First-principles data

Task: estimate the PBEsol result for rhombohedral In5P3AsSb in R3m.
Answer: compression modulus 58 GPa

Task: estimate the PBEsol result for CuGaSTe in I212121.
Answer: compression modulus 68 GPa

Task: estimate the B3LYP+SOC result for triclinic BeAlGaTe3Se in P1.
Answer: compression modulus 36 GPa

Task: estimate the PET-OMat-S (machine-learned potential) result for Hg3CdSe2Te2 in Pmm2.
Answer: compression modulus 37 GPa

Task: estimate the PET-OMat-S (machine-learned potential) result for Mg3BN3 in P63/m.
Answer: compression modulus 129 GPa

Q: What does PBEsol give for tetragonal AgNi2VS4 in P-42m?
A: The compression modulus is 46 GPa.

Task: estimate the PET-OMat-S (machine-learned potential) result for CsMgSbCl6 in P312.
Answer: compression modulus 14 GPa

Q: What does HSE06 give for trigonal Ta4CN in P-3m1?
A: The compression modulus is 288 GPa.

Q: What does HSE06 give for rhombohedral CaInSeS in R3m?
A: The compression modulus is 52 GPa.

Q: What does PET-OMAD-S (machine-learned potential) give for monoclinic Ga2Al3P5 in C2?
A: The compression modulus is 81 GPa.

Q: What does MACE-MPA-0 (machine-learned potential) give for TiInSeS in R3m?
A: The compression modulus is 37 GPa.

Task: estimate the PBEsol result for rhombohedral In2Ga2AlAs5 in R3m.
Answer: compression modulus 63 GPa